[r2SCAN meta-GGA] orthorhombic NbSi2Zr [Pmc2_1]: ω_p = 3.90 eV, v_F,rms = 4.58 ×10⁵ m/s, product of resistivity and mean free path = 16.3 ×10⁻¹⁶ Ω m², minimum plasma frequency = 3.62 eV, largest principal value of ω_p = 4.38 eV, figure of merit ρλ along the optimal transport axis = 12.3 ×10⁻¹⁶ Ω m²
[r2SCAN meta-GGA] Zr3RhC [Cmcm]: Bader partial charge averaged over Zr sites = 1.45 e, Bader partial charge averaged over Rh sites = -2.17 e, Bader partial charge averaged over C sites = -2.19 e
[r2SCAN meta-GGA] orthorhombic IrRuZn6 [Pmm2]: electronic DOS at the Fermi energy = 0.28 per eV per atom
[r2SCAN meta-GGA] orthorhombic GaLaSr [Pnma]: elastic modulus c44 = 21.1 GPa, elastic modulus c55 = 23.1 GPa, elastic modulus c66 = 24.6 GPa
[r2SCAN meta-GGA] orthorhombic Cu3La2Zn5 [Ibam]: imaginary part of the dielectric constant due to interband transitions at 0.5 eV = 111, imaginary part of the dielectric constant due to interband transitions at 0.75 eV = 74, imaginary part of the dielectric constant due to interband transitions at 1 eV = 45, imaginary part of the dielectric constant due to interband transitions at 1.25 eV = 35, imaginary part of the dielectric constant due to interband transitions at 1.5 eV = 26, imaginary part of the dielectric constant due to interband transitions at 2 eV = 15
[r2SCAN+U] triclinic Cr2EuO14P4 [P-1]: net spin moment = 0.62 μB per atom
[r2SCAN+rVV10] rock-salt KCl [Fm-3m]: shear elastic modulus = 11.0 GPa, Young modulus = 28.0 GPa, Poisson's ratio = 0.28, theoretical density = 2.04 g/cm³, modulus of hydrostatic compression = 21.0 GPa, universal anisotropy index A^U = 2.4 [experiment: shear modulus 9.44 GPa, Young's modulus 23 GPa (polycrystal, 298 K), Poisson's ratio 0.278 (rock salt, 295 K, Hill average from single-crystal elastic constants, ultrasonic pulse), density 1.98 g/cm³ (sylvine), bulk modulus 18.4 GPa]
[r2SCAN+U] Na4CoO4 [P-1]: cobalt electric field gradient (V_zz) = -3.06 ×10²¹ V/m², Co quadrupolar asymmetry parameter η_Q = 0.42, size of the Co NMR quadrupolar coupling C_Q = 31.1 MHz, highest NQR transition frequency for Co = 6.54 MHz